DFT results

AlGa5P6 (space group #8) by r2SCAN => volume 20 Å³ per atom